Calculated properties

HfTaV2S8 [P2/m, No. 10]; HLE17; magnetic moment: 0.2 μ_B/atom
Pt2Pd2Ni5 [C2/m, No. 12], (001) facet, 11.0 Å slab; DFT-PBEsol; magnetic moment: 0.6 μ_B/atom
SmRh [Pm-3m, No. 221]; DFT (LDA); magnetic moment: 2.7 μ_B/atom
La2NiTiO6 [P21/c, No. 14], (010) facet, 11.1 Å slab; DFT (r2SCAN); magnetic moment: 0.2 μ_B/atom
Hf2CrN3 [I4/mmm, No. 139], (001) facet, 13.1 Å slab; hybrid DFT (HSE06); magnetic moment: 0.5 μ_B/atom
Pt3Ni4 [Immm, No. 71], (010) facet, 3.6 Å slab; DFT-PBEsol; magnetic moment: 0.6 μ_B/atom
Ni8Cu3 [C2/m, No. 12], (100) facet, 3.8 Å slab; hybrid DFT (HSE06); magnetic moment: 0.7 μ_B/atom
Co3Se4 [C2/m, No. 12]; DFT-PBEsol; magnetic moment: 0.0 μ_B/atom